Q: What does RPBE//rev-vdW-DF2 give for the iridium (100) surface with adsorbed CH3 (periodic surface cell of 1.19 square nanometres) (remark: at best metastable in rev-vdW-DF2; a forced packing, past saturation)?
A: The mean adsorption energy per adsorbate at 13.4 per nm² (negative values mean binding) is -0.46 eV.

Q: What does RPBE//rev-vdW-DF2 give for η2-CuAl(001) (Al/Cu-terminated, axes b < c < a) with a CO adlayer (periodic surface cell of 1.23 square nanometres) (remark: not checked against measurements)?
A: The mean adsorption energy per adsorbate at 0.8 per nm² (negative values mean binding) is -0.46 eV, the mean adsorption energy per adsorbate at 4.1 per nm² (negative values mean binding) is -0.37 eV, the mean adsorption energy per adsorbate at 5.7 per nm² (negative values mean binding) is -0.37 eV, the mean adsorption energy per adsorbate at 8.1 per nm² (negative values mean binding) is -0.33 eV, the mean adsorption energy per adsorbate at 9.7 per nm² (negative values mean binding) is -0.29 eV and the mean adsorption energy per adsorbate at 12.2 per nm² (negative values mean binding) is -0.12 eV.